Computed values

- Y2Ni2Si (yttrium nickel silicide) [Immm, #71]: rev-vdW-DF2 density of states within about 0.2 eV of the Fermi level 0.724 states/eV per atom
- ZrTiSe2Te2 [P3m1, #156], [11-20] axis strained by +1%, remaining dimensions unchanged: HSE06+D3(BJ) density of states within about 0.2 eV of the Fermi level 0.194 states/eV per atom, energy relative to the unstrained cell 0.871 meV/atom, uniaxial stress, positive in tension 1.070 GPa
- ZrNiCu4 intermetallic [F-43m, #216]: HSE06 density of states within about 0.2 eV of the Fermi level 0.292 states/eV per atom, shear modulus (Hill average) 44.29 GPa, Young's modulus (Hill average) 120.7 GPa, elastic constant C11 220.9 GPa, elastic constant C12 109.7 GPa, elastic constant C44 38.04 GPa
- HfCrAg intermetallic [P4/nmm, #129]: mBEEF density of states within about 0.2 eV of the Fermi level 0.568 states/eV per atom
- Zr2VRh intermetallic [P4/mmm, #123], fixed Ta2VRh cell: HSE06 density of states within about 0.2 eV of the Fermi level 0.802 states/eV per atom, mean Fermi velocity 4.173 10⁵ m/s
- MoRh intermetallic [P2/m, #10], fixed NbRh cell: HSE06 density of states within about 0.2 eV of the Fermi level 0.622 states/eV per atom
- BaPt4Cd intermetallic [F-43m, #216]: HSE06 density of states within about 0.2 eV of the Fermi level 0.472 states/eV per atom, shear modulus (Hill average) 48.38 GPa, Young's modulus (Hill average) 129.8 GPa, elastic constant C11 190.3 GPa, elastic constant C12 109.3 GPa, elastic constant C44 54.48 GPa
- PdCo3GeSi3 [R3]: r²SCAN density of states within about 0.2 eV of the Fermi level 0.423 states/eV per atom